## Np$_{3}$PbNa$_{2}$S$_{8}$ in R3m, no. 160
r2SCAN+rVV10 results
average Bader volume per Na atom: 9.9 Å3
average Bader volume per Pb atom: 30.2 Å3
average Bader volume per Np atom: 19.5 Å3
average Bader volume per S atom: 34.5 Å3

## Au$_{6}$BaSb$_{2}$ in P4/mmm, no. 123
DFT-r2SCAN results
remark: metallic, and in good metals electrons carry most of the heat
Pugh's ductility index (B/G): 8.34
longitudinal sound velocity v$_{L}$: 2.50 km s⁻¹
transverse elastic wave velocity v$_{t}$: 0.80 km s⁻¹
Debye velocity: 0.92 km s⁻¹
Θ$_{D}$: 95 K
minimum lattice thermal conductivity: 0.28 W m-1 K-1

## C$_{24}$H$_{24}$FeN$_{6}$O$_{2}$Se$_{2}$ in P-1, no. 2
r2SCAN+rVV10 results
nearest-neighbour bond length d(H–O): 1.01 angstrom
nearest-neighbour bond length d(H–C): 1.08 angstrom
nearest-neighbour bond length d(N–C): 1.18 angstrom
C–C nearest-neighbor distance: 1.38 angstrom
nearest-neighbour bond length d(C–Se): 1.77 angstrom
nearest-neighbour bond length d(N–Fe): 2.05 angstrom

## Ga$_{3}$Cu$_{2}$Sr in P6/mmm, no. 191
DFT-r2SCAN results
Cu quadrupolar coupling magnitude: 3.72 MHz
Cu NQR frequency ν$_{NQR}$ (highest line): 1.86 MHz
zz component of the Ga electric-field-gradient tensor in its principal axis system: -4.87 ×10²¹ V/m²
quadrupole asymmetry parameter for gallium: 0.28
Ga quadrupolar coupling magnitude: 20.1 MHz
Ga NQR frequency ν$_{NQR}$ (highest line): 10.2 MHz

## BiTlLi$_{2}$Br$_{6}$ in R-3, no. 148
r2SCAN shifted to the HSE06 gap with spin–orbit coupling results
ordinary refractive index at 589 nm: 2.28
index of refraction for c-polarized light (589 nm): 2.30

## Au$_{4}$Ca$_{3}$Sr in P4/mmm, no. 123
DFT-r2SCAN results
400–700 nm absorption cross section per volume of a sphere in water in the small-particle limit: 37 μm²/μm³
700–1350 nm absorption cross section per volume of a sphere in water in the small-particle limit: 6.4 μm²/μm³

## CrS$_{2}$H in Pnma, no. 62
DFT-r2SCAN results
DOS effective mass m$_{d}$* of the conduction band: 0.33 mₑ
effective density of states at the conduction band edge at 300 K: 4.7e+18 cm⁻³
energy separation to the next conduction band of the same spin: 0.75 eV
energy offset to the CBM of the other spin channel: 0.53 eV
valence-band hole effective mass: 1.1 mₑ
m*$_{DOS}$,h: 1.1 mₑ

## Au$_{2}$CuSr in R-3m, no. 166
DFT-r2SCAN results
D(E$_{F}$) with spin-orbit interaction: 0.26 per eV per atom

## RhSr$_{2}$H$_{7}$ in C2/c, no. 15
DFT-r2SCAN results
zz component of the Rh electric-field-gradient tensor in its principal axis system: 2.49 ×10²¹ V/m²
quadrupole asymmetry parameter for rhodium: 0.51

## Ta2Pt9Ag in P4/mmm
DFT-r2SCAN results
real permittivity ε′ at 633 nm: 7.0
Im(ε) at 633 nm: 36

## Mo$_{6}$AgSe$_{4}$S$_{4}$ in P1, no. 1
DFT-r2SCAN results
n(S 3p) per atom summed over filled states: 4.5
centroid of the occupied S 3p PDOS (E$_{F}$ = 0): -4.00 eV

## Zr5FePb3 in P63/mcm
DFT-r2SCAN results
elastic stiffness constant C$_{11}$: 195 GPa
elastic stiffness constant C$_{12}$: 72.0 GPa
elastic stiffness constant C$_{13}$: 56.6 GPa
elastic stiffness constant C$_{33}$: 191 GPa
elastic stiffness constant C$_{44}$: 57.3 GPa